{"formula": "ordered Sc0.875Al0.125N", "sg": "P2/m", "xc": "GGA-PBE", "average volume per atom [Å3/atom]": 11.2}
{"formula": "MoTe2 (molybdenum telluride)", "case": "2D form, -1.2% in-plane biaxial strain", "xc": "DFT-LDA", "energy difference ΔE with respect to the unstrained lattice [meV atom⁻¹]": 3.899, "average in-plane stress (tensile positive) [N/m]": -1.466}
{"formula": "Ti3V2N5", "sg": "R-3m", "case": "at 15 GPa", "xc": "TPSS", "calculated Eg [eV]": 0.00}
{"formula": "FePtSb (iron platinum antimonide)", "sg": "P-62m", "xc": "DFT-LDA", "magnetization M [μB/atom]": 0.84}
{"formula": "AgCu3O2 (silver copper oxide)", "sg": "R-3m", "xc": "GGA-PBE", "average volume per atom [Å3/atom]": 15.0}
{"formula": "ordered CuGa0.5Al0.5O2", "sg": "P2/m", "xc": "PBE+D3", "me* [m_0]": 0.53}
{"formula": "PbTi2SnO6 (lead titanium tin oxide)", "sg": "P4/mmm", "xc": "GGA-PBEsol", "remark": "doubtful", "me* [m_0]": 0.65}
{"formula": "Hf2CrN3 (hafnium chromium nitride)", "sg": "P-3m1", "case": "(0001)-plane biaxial strain: +4.5%, cell clamped out of plane", "xc": "GGA-PBE", "remark": "doubtful", "magnetization M [μB/atom]": 0.36}
{"formula": "TiInO3 (titanium indium oxide)", "sg": "R3c", "xc": "SevenNet-l3i5 (machine-learned potential)", "Voigt–Reuss–Hill shear modulus [GPa]": 39.60, "Hill Young's modulus EH [GPa]": 99.42, "elastic stiffness coefficient c11 [GPa]": 118.3, "elastic stiffness coefficient c12 [GPa]": 33.36, "elastic stiffness coefficient c13 [GPa]": 44.54, "elastic stiffness coefficient c33 [GPa]": 130.4}
{"formula": "WMo6CrN8 (tungsten molybdenum chromium nitride)", "sg": "Pm", "xc": "GGA-PBE", "electronic density of states near the Fermi level (within about 0.4 eV) [states/eV per atom]": 0.456}
{"formula": "ordered Ba0.5Sr0.5TiO3", "sg": "Fm-3m", "xc": "GGA-PBE", "average volume per atom [Å3/atom]": 12.7}
{"formula": "intermetallic Th2Cu", "sg": "I4/mcm", "xc": "r²SCAN", "density [g/cc]": 11.47, "average nearest-neighbor distance [Å]": 3.015, "a [Å]": 7.316, "lattice constant c [Å]": 5.710, "average nearest-neighbor distance at the 2-coordinate Cu site [Å]": 2.855, "experiment": "a = 7.28, c = 5.75 Å (C16)"}
{"formula": "EuSe (europium selenide)", "sg": "Fm-3m", "case": "fixed EuS cell", "xc": "DFT-LDA", "remark": "doubtful", "electronic density of states near the Fermi level (within about 0.2 eV) [states/eV per atom]": 0.787, "spin polarization near the Fermi level [%]": 79.21}
{"formula": "intermetallic Cu5NiSn2", "sg": "Amm2", "case": "biaxially strained by -3% in the (010) plane", "xc": "r²SCAN", "electronic density of states near the Fermi level (within about 0.2 eV) [states/eV per atom]": 0.369, "half-trace of the in-plane stress tensor (compression negative) [GPa]": -4.556}
{"formula": "ordered GeS0.25Te0.75", "sg": "Pm", "case": "biaxially strained by +1.5% in the (001) plane", "xc": "GGA-PBE", "remark": "doubtful: the k-points may have missed a band edge, or a crossing of bands", "calculated Eg [eV]": 0.42}
{"formula": "ordered Si0.5Ge0.5", "sg": "P63/mmc", "xc": "r²SCAN", "Fermi-surface average of vF [10⁵ m/s]": 12.20, "relative total energy (Pmna phase taken as zero) [meV atom⁻¹]": 447.6}
{"formula": "KBiHf2O6 (potassium bismuth hafnium oxide)", "sg": "Pmm2", "case": "under uniaxial strain of -1.5% in the [010] direction", "xc": "SCAN", "calculated min. direct gap [eV]": 3.860}
{"formula": "ZrNbMo2N4", "sg": "P2/m", "xc": "DFT-LDA", "electronic density of states near the Fermi level (within about 0.2 eV) [states/eV per atom]": 0.321}
{"formula": "TaNbCN", "sg": "Cm", "case": "under an applied pressure of 6 GPa", "xc": "GGA-PBEsol", "electronic density of states near the Fermi level (within about 0.2 eV) [states/eV per atom]": 0.507, "Fermi-surface average of vF [10⁵ m/s]": 3.443}
{"formula": "Ta2Nb2VMoN6", "sg": "P-6", "case": "under uniaxial strain of +1% in the [0001] direction", "xc": "GGA-PBE", "electronic density of states near the Fermi level (within about 0.4 eV) [states/eV per atom]": 0.362}
{"formula": "LiCSe2", "sg": "P21/c", "xc": "GGA-PBEsol", "density [g/cc]": 3.671, "average nearest-neighbor distance [Å]": 1.933, "a [Å]": 4.291, "lattice constant b [Å]": 5.677, "lattice constant c [Å]": 13.82, "conventional unit cell angle β [°]": 108.0}
{"formula": "MgCuO2 (magnesium copper oxide)", "sg": "P3m1", "xc": "MACE-MPA-0 (machine-learned potential)", "remark": "without LO-TO splitting", "highest phonon wavenumber at q = 0 (without LO–TO splitting) [cm⁻¹]": 517}
{"formula": "wurtzite CdTe", "xc": "PET-OMAD-S (machine-learned potential)", "incompressibility [GPa]": 40, "experiment": "CdTe (4-coordinated): bulk modulus 42 GPa"}
{"formula": "CuPt-ordered Ga0.5Al0.5As", "sg": "R3m", "xc": "r²SCAN", "average volume per atom [Å3/atom]": 22.8}
{"formula": "spinel Ni2GeO4", "case": "biaxially strained by +1.5% in the (001) plane", "xc": "PBEsol0", "magnetization M [μB/atom]": 0.57}
{"formula": "MgPbO2 (magnesium lead oxide)", "sg": "P4/nmm", "case": "under uniaxial strain of -0.8% in the [001] direction", "xc": "GGA-PBEsol", "a [Å]": 3.980, "lattice constant c [Å]": 9.031, "density [g/cc]": 6.117, "average nearest-neighbor distance [Å]": 2.155, "minimum first-shell coordination distance d_min of Mg [Å]": 1.991, "d_max from Mg to its first coordination shell [Å]": 1.991}
{"formula": "GeSiN2", "sg": "P-6m2", "xc": "optB88-vdW", "remark": "doubtful: it includes the strain energy of another functional's geometry", "enthalpy of formation [eV atom⁻¹]": 0.20}
{"formula": "Hf2ZrCr2N5", "sg": "I4/mmm", "case": "on the lattice of Hf2ZrTi2N5", "xc": "vdW-DF", "magnetization M [μB/atom]": 0.56}
{"formula": "ScRuGe", "sg": "P-62m", "case": "-2.4% biaxial strain in the (0001) plane", "xc": "r²SCAN", "average volume per atom [Å3/atom]": 15.8}
{"formula": "LiCd5O3F5", "sg": "R3m", "xc": "vdW-DF2", "enthalpy of formation [eV atom⁻¹]": -2.06}
{"formula": "CuPt-ordered InAs0.5Sb0.5", "sg": "R3m", "case": "biaxially strained by +0.8% in the (11-20) plane", "xc": "GGA-PBEsol", "average volume per atom [Å3/atom]": 31.7}
{"formula": "Ga5AlAs6 (gallium aluminum arsenide)", "sg": "P3m1", "xc": "HSE", "calculated Eg [eV]": 1.49}